First-principles data

Task: estimate the GGA-PBE result for ordered Sc0.25Ga0.25Al0.5N (space group Pm, no. 6) (-1.6% biaxial strain in the (001) plane).
Answer: maximum first-shell Sc–neighbour separation r_max 2.135 Å and ε⊥ (normal to the (001) plane) 1.297 %

Q: What does GGA-PBEsol give for a sheet of MoS2?
A: The hole conductivity effective mass (directional harmonic mean) is 0.562 m0 and the mean 2D Young's modulus is 134.2 N/m.